First-principles data

formula  symmetry  system  functional  remark  result
zinc-blende boron nitride  -  Co interstitial (Co<sub>i</sub>), growth conditions chosen to minimise the dopant's formation energy, Co chemical potential 0 eV referenced to the element  r2SCAN with HSE06 band edges  a lower state may be missing; an unsure finite-size correction; not checked against measurements  formation energy with Fermi level at valence band top (charge +3) 7.75 eV; formation energy with Fermi level at valence band top (charge +2) 8.19 eV
3C-SiC  F-43m  Y on C's site, in the growth that favours it most, with chemical potentials relative to the elements of -1.62 eV for Y and -0.4 eV for C  r2SCAN with HSE06 band edges  not converged with the cell's size; an unsure finite-size correction; not checked against measurements  formation energy with Fermi level at valence band top (charge +4) 6.48 eV; formation energy with Fermi level at valence band top (charge +3) 6.84 eV
ScAl<sub>7</sub>N<sub>8</sub>  Cm  W interstitial (W<sub>i</sub>), ordered alloy, under the most favorable growth conditions for the defect, Δμ_W = 0 eV relative to the elemental phase  r2SCAN with HSE06 band edges  a lower state may be missing; an unsure finite-size correction; not checked against measurements  formation energy with Fermi level at valence band top (charge +6) -2.37 eV; formation energy with Fermi level at valence band top (charge +5) -1.75 eV; formation energy with Fermi level at valence band top (charge +4) -0.81 eV; formation energy with Fermi level at valence band top (charge +3) 0.80 eV
ferroelectric orthorhombic zirconia  -  Mn interstitial (Mn<sub>i</sub>), growth conditions chosen to minimise the dopant's formation energy, Mn chemical potential 0 eV referenced to the element  r2SCAN with HSE06 band edges  a lower state may be missing; not checked against measurements  formation energy with Fermi level at valence band top (charge -2) 13.25 eV; formation energy with Fermi level at valence band top (charge -3) 18.44 eV; formation energy with Fermi level in mid gap 2.13 eV
HZO  P-1  Ta interstitial (Ta<sub>i</sub>), ordered alloy, under the most favorable growth conditions for the defect, Δμ_Ta = 0 eV relative to the elemental phase  r2SCAN with HSE06 band edges  a lower state may be missing; an unsure finite-size correction; not checked against measurements  formation energy with Fermi level at valence band top (charge +5) -10.97 eV; formation energy with Fermi level at valence band top (charge +4) -8.85 eV; formation energy with Fermi level in mid gap 1.91 eV
zinc-blende boron phosphide  F-43m  Ge-on-B substitution (GeB), best-case growth conditions for incorporation, μ_Ge = -0.05 eV and μ_B = -0.96 eV with the elemental standard states as zero  r2SCAN with HSE06 band edges + a hydrogenic model with r2SCAN's band mass  not checked against measurements  formation energy with Fermi level at valence band top (charge 0) 2.73 eV
disilicon dinitride oxide  Cmc2<sub>1</sub>  B-on-N substitution (BN), atoms exchanged with reservoirs of the pure elements  HSE06 hybrid DFT  not checked against measurements  formation energy with Fermi level at valence band top (charge -2) 13.69 eV
wurtzite cadmium sulfide  -  As-on-S substitution (AsS), atoms exchanged with reservoirs of the pure elements  HSE06 hybrid DFT  an unsure finite-size correction; not checked against measurements  formation energy with Fermi level at valence band top (charge +5) 1.08 eV